Co2Pd (P-3m1), (11-20) surface, 3.8 Å film | GGA-PBEsol | total magnetic moment per atom: 1.35 μB per atom
NiCuSeTe (R3m), (11-20) surface plane, 7.3 Å thick film | GGA-PBEsol | calculated band-gap energy: 0.00 eV
MoNbN2 (P3m1), point defect Se_{N} (site 2 of 4), x_Se = 25% | GGA-PBE | density of states within about 0.4 eV of the Fermi energy: 0.510 states/eV per atom
Sn2SiGeO8 (Immm) | MACE-MPA-0 (machine-learned potential) | polycrystalline shear wave velocity: 4.321 km/s | Debye temperature (elastic): 650.3 K
Bi2AsSb3Se4Te5, ultrathin sheet | r²SCAN+rVV10 (remark: doubtful) | conduction band minimum below the vacuum level: 4.33 eV
Mo5B2Si (Fmmm), point defect C_{B}, 1 of 8 replaced | GGA-PBEsol | density of states within about 0.4 eV of the Fermi energy: 0.621 states/eV per atom
full-Heusler AlRu2Ti, (110) surface plane, 12.8 Å thick film | GGA-PBE | density of states within about 0.2 eV of the Fermi energy: 0.706 states/eV per atom
thallium metal (Tl) (P63/mmc), neutral point defect O_{i}, -1% biaxial strain in the (0001) plane, 36-atom supercell | GGA-PBE | density of states within about 0.4 eV of the Fermi energy: 0.473 states/eV per atom